Crystal	Symmetry	System	Method	Remark	E_form [eV]
Ti2Rh	#63	neutral Rh vacancy (V_Rh), supercell of 36 atoms, under titanium-rich conditions	HSE06	doubtful: it includes the strain energy of another functional's geometry	0.93
Ga8As3Sb5	#1	neutral As vacancy (V_As) (site 1 of 3), 32-atom supercell, referenced to the pure elements	MS-B86bl	doubtful: it includes the strain energy of another functional's geometry	2.62
Zr2N2O	#12	neutral Zr vacancy (V_Zr) (5-fold site), 30-atom supercell, referenced to the pure elements	r2SCAN+rVV10	-	10.97
SrPd3P	C2/m	neutral Pd-on-Sr antisite, 30-atom cell, from the pure elements	r²SCAN	-	3.64
Sr2Au4AgZn3	#115	neutral Au vacancy (V_Au) (site 3 of 3), 30-atom supercell, referenced to the pure elements	SevenNet-l3i5 (machine-learned potential)	-	0.96
Hf2ZrN4	#63	neutral N vacancy (V_N) (next to 3 Hf and 2 Zr), 42-atom supercell, referenced to the pure elements	MACE-MPA-0+D3(BJ) (machine-learned potential)	-	2.34
Ca2Pt3PdGe4	P-4m2	neutral Pd-on-Pt antisite (4-fold site), 30-atom cell, from the pure elements	AM05	doubtful: it includes the strain energy of another functional's geometry	0.14
ZrSnTe4	#74	neutral Te vacancy (V_Te) (next to 2 Sn and 1 Zr), 24-atom supercell, referenced to the pure elements	r²SCAN	-	0.55
WMo3S2Se6	#6	neutral Mo vacancy (V_Mo) (site 3 of 3), 24-atom supercell, referenced to the pure elements	HSE06	doubtful: it includes the strain energy of another functional's geometry	6.09
ZrNiCu4	#216	neutral Zr vacancy (V_Zr), 24-atom supercell, referenced to the pure elements	GGA-PBEsol	-	4.15
TaCuGaAl	#47	neutral antisite Cu on the Ta sublattice (Cu_Ta), 32-atom supercell, referenced to the pure elements	PET-OMat-S (machine-learned potential)	-	1.11
V2Ru	#139	neutral Ru vacancy (Vac_Ru), supercell of 27 atoms, under ruthenium-rich conditions	mBEEF	doubtful: it includes the strain energy of another functional's geometry	3.50